DFT results

Formula  Symmetry  Case  Method  Remark  Result
rhombohedral Ca₂CuB  R3m  -  r2SCAN  doubtful  Fermi velocity averaged over the Fermi surface 3.500 10⁵ m/s; ρ_0λ along c 36.07 10⁻¹⁶ Ω m²
tetragonal AuInAg₂  P4mm  at the lattice parameters of AuInSn₂  LDA  doubtful  Fermi velocity averaged over the Fermi surface 7.646 10⁵ m/s
tetragonal Sc₂RuPt  P4/mmm  -  WC  doubtful  Fermi velocity averaged over the Fermi surface 5.048 10⁵ m/s
SrMgCuGa  R3m  -  r2SCAN  doubtful  Fermi velocity averaged over the Fermi surface 5.418 10⁵ m/s
tetragonal Ta₂MoZn  P4/mmm  -  PBEsol  doubtful  Fermi velocity averaged over the Fermi surface 3.954 10⁵ m/s
tetragonal Al₂ScSn  P4/mmm  at the lattice parameters of Mg₂ScSn  HSE06  doubtful  Fermi velocity averaged over the Fermi surface 5.054 10⁵ m/s
trigonal BaCa  P3̄m1  -  PBEsol  doubtful  Fermi velocity averaged over the Fermi surface 2.346 10⁵ m/s
BaSrPdZn  R3m  on the lattice of BaSrPdAl  optB86b-vdW  doubtful  Fermi velocity averaged over the Fermi surface 3.063 10⁵ m/s